{"compound": "gas-phase reaction Zr(CH3)2Cp2 → Zr(CH3)Cp2 + CH3", "method": "optB88-vdW//PBE0-D3(BJ)", "remark": "not checked against measurements", "ΔHr(T = 298 K) [kJ/mol]": 260.4}